Formula, System, Functional, Unit-cell edge length a [Å], Average of the 13 shortest interatomic distances from the doping site [Å], per-atom volume change ΔV/V0 [%]
B20 iron monosilicide, "As-on-Si substitution, 1 in 16", DFT-PBEsol, 4.435, 2.575, 0.841